r²SCAN+rVV10 with HSE06 band edges gives the point defect P(Si) in monoclinic SiSe2 (P21/c) (4e site (0.34, 0.15, 0.72)) an E_ZPL (electron capture, initial charge +1) of 1.66 eV, a relaxation energy for electron capture in charge state +1 of 0.68 eV, a mean energy of the phonons coupled to electron capture by a center of charge +1 of 25 meV, a lower bound to the Huang-Rhys S factor for electron capture at a centre in charge state +1 of 27.2, a classical NMP barrier (e⁻ capture, initial charge state +1) of 0.35 eV and a vertical emission energy for radiative electron capture by the +1 state of 0.97 eV. r²SCAN with HSE06 band edges predicts that the point defect V(W) in wurtzite-derived Zn3WN4 (remark: further charges may be stable) has an E_ZPL (hole capture, initial charge +1) of 2.06 eV, a reorganisation energy λ for hole capture by a centre of charge +1 of 0.84 eV, an average phonon energy ⟨ħω⟩ for hole trapping at a defect of charge +1 of 81 meV, a lower-bound Huang-Rhys factor for capture of a hole by the defect with charge +1 of 10.4, a classical barrier for nonradiative hole capture in charge state +1 of 0.44 eV and an emission peak energy for radiative hole capture in charge state +1 of 1.22 eV. r²SCAN+rVV10 with HSE06 band edges predicts that P on Se's site in Na3SiSe4 (P21/c) (site 4e at 0.48 0.15 0.22) has an E_ZPL (hole capture, initial charge -1) of 1.52 eV, a reorganisation energy λ for hole capture by a centre of charge -1 of 0.52 eV, an average phonon energy ⟨ħω⟩ for hole trapping at a defect of charge -1 of 33 meV, a lower-bound Huang-Rhys factor for capture of a hole by the defect with charge -1 of 15.7, a classical barrier for nonradiative hole capture in charge state -1 of 0.47 eV and an emission peak energy for radiative hole capture in charge state -1 of 0.99 eV. HSE06 gives the point defect Cr(Si) in alpha-quartz SiO2 an E_ZPL (hole capture, initial charge -1) of 4.63 eV, a reorganisation energy λ for hole capture by a centre of charge -1 of 1.41 eV, an average phonon energy ⟨ħω⟩ for hole trapping at a defect of charge -1 of 102 meV, a classical barrier for nonradiative hole capture in charge state -1 of 1.83 eV, an emission peak energy for radiative hole capture in charge state -1 of 3.22 eV and a 300 K emission peak width (FWHM) for capture of a VBM hole by the -1 charge state of 0.91 eV. r²SCAN with HSE06 band edges gives the point defect H(i) in orthorhombic Mg2(SeO3)F2 (Pnma) an E_ZPL (electron capture, initial charge +1) of 3.65 eV, a relaxation energy for electron capture in charge state +1 of 2.15 eV, a mean energy of the phonons coupled to electron capture by a center of charge +1 of 63 meV, a lower bound to the Huang-Rhys S factor for electron capture at a centre in charge state +1 of 34.0, a classical NMP barrier (e⁻ capture, initial charge state +1) of 0.26 eV and a vertical emission energy for radiative electron capture by the +1 state of 1.49 eV. r²SCAN with HSE06 band edges predicts that the point defect O(N) in sinoite (Si2ON2) (remark: further charges may be stable) has an E_ZPL (hole capture, initial charge -1) of 4.55 eV, a reorganisation energy λ for hole capture by a centre of charge -1 of 1.32 eV, an average phonon energy ⟨ħω⟩ for hole trapping at a defect of charge -1 of 75 meV, a lower-bound Huang-Rhys factor for capture of a hole by the defect with charge -1 of 17.7, a classical barrier for nonradiative hole capture in charge state -1 of 1.96 eV and an emission peak energy for radiative hole capture in charge state -1 of 3.22 eV. r²SCAN with HSE06 band edges gives P on Si's site in kyanite (Al2SiO5) (P-1) (site 2i at 0.21 0.7 0.07) an E_ZPL (hole capture, initial charge -1) of 5.73 eV, a reorganisation energy λ for hole capture by a centre of charge -1 of 3.15 eV, an average phonon energy ⟨ħω⟩ for hole trapping at a defect of charge -1 of 52 meV, a lower-bound Huang-Rhys factor for capture of a hole by the defect with charge -1 of 60.5, a classical barrier for nonradiative hole capture in charge state -1 of 0.53 eV and an emission peak energy for radiative hole capture in charge state -1 of 2.58 eV. r²SCAN with HSE06 band edges predicts that the point defect C(N) in orthorhombic Ba2BN2F (Pnma) (4c lattice site at (0.31, 0.25, 0.74) in reduced coordinates) has an E_ZPL (electron capture, initial charge 0) of 2.02 eV, a relaxation energy for electron capture in charge state 0 of 0.64 eV, a mean energy of the phonons coupled to electron capture by a center of charge 0 of 64 meV, a lower bound to the Huang-Rhys S factor for electron capture at a centre in charge state 0 of 10.0, a classical NMP barrier (e⁻ capture, initial charge state 0) of 0.74 eV and a vertical emission energy for radiative electron capture by the 0 state of 1.38 eV. r²SCAN+rVV10 with HSE06 band edges gives the point defect O(Cl) in SiS2-type BeCl2 an E_ZPL (electron capture, initial charge 0) of 5.25 eV, a relaxation energy for electron capture in charge state 0 of 1.60 eV, a mean energy of the phonons coupled to electron capture by a center of charge 0 of 68 meV, a lower bound to the Huang-Rhys S factor for electron capture at a centre in charge state 0 of 23.7, a classical NMP barrier (e⁻ capture, initial charge state 0) of 2.08 eV and a vertical emission energy for radiative electron capture by the 0 state of 3.65 eV. r²SCAN with HSE06 band edges predicts that the point defect In(Nb) in monoclinic InNbO4 has an E_ZPL (electron capture, initial charge -1) of 3.17 eV, a relaxation energy for electron capture in charge state -1 of 0.98 eV, a mean energy of the phonons coupled to electron capture by a center of charge -1 of 50 meV, a lower bound to the Huang-Rhys S factor for electron capture at a centre in charge state -1 of 19.6, a classical NMP barrier (e⁻ capture, initial charge state -1) of 1.23 eV and a vertical emission energy for radiative electron capture by the -1 state of 2.19 eV. r²SCAN with HSE06 band edges predicts that the point defect Ta(Nd) in double perovskite Sr2NdTaO6 has an E_ZPL (hole capture, initial charge +1) of 4.46 eV, a reorganisation energy λ for hole capture by a centre of charge +1 of 1.13 eV, an average phonon energy ⟨ħω⟩ for hole trapping at a defect of charge +1 of 73 meV, a lower-bound Huang-Rhys factor for capture of a hole by the defect with charge +1 of 15.5, a classical barrier for nonradiative hole capture in charge state +1 of 2.46 eV and an emission peak energy for radiative hole capture in charge state +1 of 3.33 eV. r²SCAN with HSE06 band edges gives the point defect V(P) in tetragonal Cd2SnSiP4 (I-4) an E_ZPL (electron capture, initial charge +1) of 1.00 eV, a relaxation energy for electron capture in charge state +1 of 0.33 eV, a mean energy of the phonons coupled to electron capture by a center of charge +1 of 25 meV, a lower bound to the Huang-Rhys S factor for electron capture at a centre in charge state +1 of 12.9, a classical NMP barrier (e⁻ capture, initial charge state +1) of 0.34 eV and a vertical emission energy for radiative electron capture by the +1 state of 0.67 eV. r²SCAN with HSE06 band edges predicts that the point defect Se(Al) in defect chalcopyrite ZnAl2Se4 (on the 2b lattice site at 0, 0, 0.5) (remark: further charges may be stable) has an E_ZPL (hole capture, initial charge -1) of 1.77 eV, a reorganisation energy λ for hole capture by a centre of charge -1 of 0.47 eV, an average phonon energy ⟨ħω⟩ for hole trapping at a defect of charge -1 of 22 meV, a classical barrier for nonradiative hole capture in charge state -1 of 0.91 eV, an emission peak energy for radiative hole capture in charge state -1 of 1.30 eV and a 300 K emission peak width (FWHM) for capture of a VBM hole by the -1 charge state of 0.38 eV. r²SCAN with HSE06 band edges gives the point defect Al(C) in monoclinic Y4C7 (P21/c) (4e site (0.3, 0.65, 0.24)) an E_ZPL (electron capture, initial charge 0) of 0.85 eV, a relaxation energy for electron capture in charge state 0 of 0.32 eV, a mean energy of the phonons coupled to electron capture by a center of charge 0 of 51 meV, a lower bound to the Huang-Rhys S factor for electron capture at a centre in charge state 0 of 6.3, a classical NMP barrier (e⁻ capture, initial charge state 0) of 0.22 eV and a vertical emission energy for radiative electron capture by the 0 state of 0.53 eV. r²SCAN with HSE06 band edges gives the point defect Ge(i) in orthorhombic Ca2Ge an E_ZPL (electron capture, initial charge 0) of 0.38 eV, a relaxation energy for electron capture in charge state 0 of 0.15 eV, a vertical emission energy for radiative electron capture by the 0 state of 0.23 eV and a photoluminescence linewidth at room temperature for recombination of a conduction-band electron with the defect in charge state 0 of 0.21 eV. r²SCAN with HSE06 band edges predicts that the point defect V(Al) in monoclinic InAl7N8 (Cm) (2a site at (0.09, 0, 0.67)) has an E_ZPL (electron capture, initial charge -2) of 1.65 eV, a relaxation energy for electron capture in charge state -2 of 0.66 eV, a mean energy of the phonons coupled to electron capture by a center of charge -2 of 73 meV, a lower bound to the Huang-Rhys S factor for electron capture at a centre in charge state -2 of 9.0, a classical NMP barrier (e⁻ capture, initial charge state -2) of 0.38 eV and a vertical emission energy for radiative electron capture by the -2 state of 1.00 eV.